Calculated properties

[PET-OMat-S+D3(BJ) (machine-learned potential)] Sr2SCl2 (R-3m): formation energy = -2.56 eV atom⁻¹
[PET-OMAD-S (machine-learned potential)] TlPbRbBr6 (P312): formation energy = -1.02 eV atom⁻¹
[GGA-PBEsol] Sn2Cd2PAs3 (C2): formation energy = -0.09 eV atom⁻¹
[rSCAN] AlCu3 (P4/mmm): formation energy = -0.18 eV atom⁻¹ [measured: AlCu3 (phase not stated): formation enthalpy = -16.8 kcal/mol, or -0.182 eV/atom (298 K)]